Simulation summary

crystal & space group & method & lowest plasma energy ħω_p over all polarisations [eV] & ratio of the two largest principal plasma energies (smaller/larger) & flat-surface solar absorptance [%] & luminous transmittance in daylight (200 nm film) [%] & negative of the ratio of the real to the imaginary part of the permittivity at 555 nm & power reflection coefficient at 555 nm [%] \\
\hline
CuZnS2 & I-42d & r²SCAN & 3.43 & 0.87 & 52 & 17 & 0.00 & 5 \\